We ran DFT-r2SCAN on In4Pd4Ba (I4/m) and found that its EFG V_zz (Ba) is 11.0 ×10²¹ V/m², its quadrupole asymmetry parameter for barium is 0.00, its magnitude of e²qQ/h at the Ba site is 62.5 MHz, its highest Ba NQR frequency is 31.3 MHz, its EFG V_zz (Pd) is 8.14 ×10²¹ V/m² and its quadrupole asymmetry parameter for palladium is 0.01.